Calculated properties

## clean amorphous InGaZnO4, C atom (bonded to H, O and 2 C) of intact adsorbed AlMe2(OiPr), coverage 0.86 per nm²
r²SCAN+rVV10 results
remark: one small patch, and a learned potential made the glass
bonded C–H distance: 1.10 Å
bonded C–O distance: 1.46 Å
lower end of the C–C bond-length range: 1.51 Å
largest bond length d(C–C): 1.52 Å
height z (z = 0 at the top heavy atom of the adsorbate-free surface): 1.3 Å

## α-cristobalite SiO2(101) with 4.9 single silanols per nm², etch step (*O)3Si(OH) + H2O(g) → (*O)2Si(OH)2 + *OH (H2O breaking the Si-O back bond), 1.63 nm² cell
transition-state theory on r²SCAN+rVV10 results
remark: this method missed its lab check on barriers
log10 of the rate of passing over the activation barrier in s⁻¹ per available site, gas reactant at 1 Torr, 250 °C: -7.5
log10 of the rate of passing over the activation barrier in s⁻¹ per available site, gas reactant at 1 Torr, 600 °C: -3.8
lg(k/s⁻¹) at 25 °C, reactant already adsorbed: -14.4
lg(k/s⁻¹) at 250 °C, reactant already adsorbed: -3.0
lg(k/s⁻¹) at 600 °C, reactant already adsorbed: 3.1